Calculated properties

r2SCAN+U gives CrFeO$_3$ [R$\bar{3}$] a theoretical density of 5.21 g/cm3 and an E$_{compound}$ − E$_{competing}$ phases of 5 meV per atom. Experimentally, CrFeO3 (R-3c) has a density of 5 g/cm³.

r2SCAN predicts that lithium orthotantalate [C2/m] has a theoretical density of 6.00 g/cm3 and an atomisation energy per atom of 5.72 eV/atom.

r2SCAN predicts that ZnLi$_3$ [R$\bar{3}$m] has a theoretical density of 2.17 g/cm3, an E$_{compound}$ − E$_{competing}$ phases of 17 meV per atom, an atomisation energy per atom of 1.64 eV/atom and a density of states at the Fermi energy of 0.35 per eV per atom.

r2SCAN predicts that Ca3Cd3H2 [P4mm] has a theoretical density of 4.44 g/cm3, an atomisation energy per atom of 2.21 eV/atom and a density of states at the Fermi energy of 0.509 per eV per atom.

r2SCAN gives NaMg4(AsO4)3 [I-42d] a theoretical density of 4.01 g/cm3, an E$_{compound}$ − E$_{competing}$ phases of -25 meV per atom and an atomisation energy per atom of 4.75 eV/atom.

r2SCAN gives LiGaS2 [Pna21] a theoretical density of 2.91 g/cm3, an E$_{compound}$ − E$_{competing}$ phases of -103 meV per atom and an atomisation energy per atom of 3.77 eV/atom. When it is measured, the density is 2.94 g/cm³ (calculated X-ray density).

r2SCAN+rVV10 predicts that Na3Ag3Sb2 [R-3m] has a theoretical density of 5.22 g/cm3, an E$_{compound}$ − E$_{competing}$ phases of 19 meV per atom and an atomisation energy per atom of 2.61 eV/atom.

r2SCAN+rVV10 predicts that Sc$_6$PtBr$_{10}$ [P$\bar{1}$] has a theoretical density of 4.62 g/cm3, an E$_{compound}$ − E$_{competing}$ phases of -3 meV per atom and an atomisation energy per atom of 4.47 eV/atom.

r2SCAN+rVV10 predicts that CaRb$_2$Cl$_4$ [I4/mmm] has a theoretical density of 2.56 g/cm3, an E$_{compound}$ − E$_{competing}$ phases of 25 meV per atom and an atomisation energy per atom of 3.82 eV/atom.

r2SCAN gives NiLiH$_2$ [P4/mmm] a theoretical density of 3.95 g/cm3, an E$_{compound}$ − E$_{competing}$ phases of 59 meV per atom, an atomisation energy per atom of 2.97 eV/atom and a density of states at the Fermi energy of 0.17 per eV per atom.

r2SCAN predicts that L12 AlCu$_3$ has a theoretical density of 7.48 g/cm3, an E$_{compound}$ − E$_{competing}$ phases of 11 meV per atom, an atomisation energy per atom of 4.01 eV/atom and a density of states at the Fermi energy of 0.28 per eV per atom.

PBEsol gives BiPd$_2$Pr [Fm$\bar{3}$m] a theoretical density of 11.02 g/cm3 and a density of states at the Fermi energy of 0.36 per eV per atom.

r2SCAN gives Tc2Al2Si [P-3m1] a theoretical density of 5.86 g/cm3, an atomisation energy per atom of 5.11 eV/atom and a density of states at the Fermi energy of 0.734 per eV per atom.

r2SCAN+rVV10 gives MgSr$_9$Si$_{10}$P$_{20}$ [I$\bar{4}$] a theoretical density of 3.16 g/cm3, an E$_{compound}$ − E$_{competing}$ phases of 35 meV per atom and an atomisation energy per atom of 4.24 eV/atom.

PBEsol predicts that Hg$_3$PtBa$_4$ [Im$\bar{3}$m] has a theoretical density of 8.78 g/cm3 and a density of states at the Fermi energy of 0.75 per eV per atom.

r2SCAN gives Hf3Co2Ru [P-3m1] a theoretical density of 12.80 g/cm3, an E$_{compound}$ − E$_{competing}$ phases of 25 meV per atom, an atomisation energy per atom of 6.34 eV/atom and a density of states at the Fermi energy of 0.49 per eV per atom.

r2SCAN+rVV10 gives YBC [C2/m] a theoretical density of 4.37 g/cm3, an atomisation energy per atom of 6.71 eV/atom and a density of states at the Fermi energy of 0.222 per eV per atom.

r2SCAN predicts that AlMnLa$_3$S$_7$ [P6$_3$] has a theoretical density of 4.34 g/cm3, an E$_{compound}$ − E$_{competing}$ phases of -21 meV per atom and an atomisation energy per atom of 5.34 eV/atom.

r2SCAN gives AuAsTe [Pca2$_1$] a theoretical density of 8.13 g/cm3, an E$_{compound}$ − E$_{competing}$ phases of 25 meV per atom and an atomisation energy per atom of 2.90 eV/atom.

r2SCAN+rVV10 gives TlGaTe2 [I4/mcm] a theoretical density of 7.18 g/cm3, an E$_{compound}$ − E$_{competing}$ phases of -75 meV per atom and an atomisation energy per atom of 3.04 eV/atom.

rev-vdW-DF2 gives CdBiAsBr$_2$ [P3m1] a theoretical density of 6.02 g/cm3.

r2SCAN gives Ru$_4$TcNb$_4$Y [P4/m] a theoretical density of 9.68 g/cm3, an atomisation energy per atom of 6.43 eV/atom and a density of states at the Fermi energy of 0.647 per eV per atom.

r2SCAN+rVV10 gives Sn$_2$K$_2$O$_3$ [I2$_1$3] a theoretical density of 4.26 g/cm3 and an atomisation energy per atom of 4.11 eV/atom. As measured, Sn2K2O3 (rhombohedral, R-3m) has a density of 3.98 g/cm³.

r2SCAN+rVV10 predicts that Bi$_2$AuCs$_5$ [R$\bar{3}$m] has a theoretical density of 5.77 g/cm3, an E$_{compound}$ − E$_{competing}$ phases of -20 meV per atom and an atomisation energy per atom of 2.16 eV/atom.

PBEsol gives SnPdMgLi [F$\bar{4}$3m] a theoretical density of 6.41 g/cm3 and a density of states at the Fermi energy of 0.27 per eV per atom.

PBEsol predicts that BiPb$_2$Ba$_6$ [I4mm] has a theoretical density of 5.93 g/cm3 and a density of states at the Fermi energy of 0.51 per eV per atom.

r2SCAN+rVV10 predicts that CuK$_2$As [Cmcm] has a theoretical density of 3.32 g/cm3, an E$_{compound}$ − E$_{competing}$ phases of -27 meV per atom and an atomisation energy per atom of 2.70 eV/atom.

r2SCAN predicts that ZrTaRu2 [Fm-3m] has a theoretical density of 11.98 g/cm3, an E$_{compound}$ − E$_{competing}$ phases of 57 meV per atom, an atomisation energy per atom of 7.08 eV/atom and a density of states at the Fermi energy of 0.74 per eV per atom.

r2SCAN predicts that CuMn$_2$Ba$_2$As$_3$ [P6$_3$/mmc] has a theoretical density of 5.56 g/cm3, an E$_{compound}$ − E$_{competing}$ phases of 50 meV per atom and an atomisation energy per atom of 3.79 eV/atom.

r2SCAN gives IrCaRbH$_6$ [F$\bar{4}$3m] a theoretical density of 4.65 g/cm3, an E$_{compound}$ − E$_{competing}$ phases of 40 meV per atom and an atomisation energy per atom of 3.20 eV/atom.

r2SCAN+rVV10 predicts that SnPb$_2$F$_6$ [Pnma] has a theoretical density of 7.52 g/cm3, an E$_{compound}$ − E$_{competing}$ phases of 33 meV per atom and an atomisation energy per atom of 4.19 eV/atom.

r2SCAN gives GaVZr [Cmcm] a theoretical density of 6.98 g/cm3, an E$_{compound}$ − E$_{competing}$ phases of 70 meV per atom, an atomisation energy per atom of 4.81 eV/atom and a density of states at the Fermi energy of 0.78 per eV per atom.